First-principles data

TlSbTeSe [#160]; r²SCAN+rVV10; Te 5s orbital occupancy per atom 1.8; DOS-weighted average of E − E_VBM over occupied Te 5s states -11.39 eV; Te 5p orbital occupancy per atom 4.3; DOS-weighted average of E − E_VBM over occupied Te 5p states -2.80 eV; Se 4p orbital occupancy per atom 4.5; DOS-weighted average of E − E_VBM over occupied Se 4p states -3.02 eV
Sc5Ni2PtIn2 [P4/mbm]; r²SCAN; Sc 3d orbital occupancy per atom 1.9; E_F-referenced center of mass of the occupied Sc 3d partial DOS -2.11 eV; Ni 3d orbital occupancy per atom 8.9; E_F-referenced center of mass of the occupied Ni 3d partial DOS -2.38 eV; Pt 5d orbital occupancy per atom 9.0; E_F-referenced center of mass of the occupied Pt 5d partial DOS -3.91 eV
CuHo2B4O10 [#14]; r²SCAN+U; Ho 5d orbital occupancy per atom 1.2; DOS-weighted average of E − E_VBM over occupied Ho 5d states -3.39 eV; Cu 3d orbital occupancy per atom 9.2; DOS-weighted average of E − E_VBM over occupied Cu 3d states -3.44 eV; B 2p orbital occupancy per atom 1.0; DOS-weighted average of E − E_VBM over occupied B 2p states -5.77 eV
CrCoTeO6 [#163]; r²SCAN+U; Co 3d orbital occupancy per atom 7.1; E_F-referenced center of mass of the occupied Co 3d partial DOS -2.78 eV; Cr 3d orbital occupancy per atom 3.9; E_F-referenced center of mass of the occupied Cr 3d partial DOS -2.93 eV; Te 5s orbital occupancy per atom 0.7; E_F-referenced center of mass of the occupied Te 5s partial DOS -10.12 eV